Simulation summary

According to r2SCAN, a metal with a share of the trapped electrons at interstitial H (charge -1; with two electrons trapped on metals) in amorphous In-Ga-Zn oxide (In:Ga:Zn = 1:2:1) (remark: such values missed their lab check; a learned potential made the glass; some sites may ionize in a larger cell; most sites include a lasting rearrangement of the glass; most sites are probably less stable than at charge +1) has a gallium-71 quadrupolar coupling magnitude C_Q averaged across 17 sites where the atom is gallium of 20.6 MHz, a min abs(C_Q) of ⁷¹Ga for 17 sites with Ga as that atom of 8.0 MHz, a magnitude of the strongest ⁷¹Ga NMR quadrupolar coupling C_Q among 17 such Ga sites of 27.4 MHz and a 1σ site-to-site scatter of the unsigned ⁷¹Ga quadrupole coupling C_Q (e²qQ/h) for 17 sites where the atom in question is Ga of 6.3 MHz.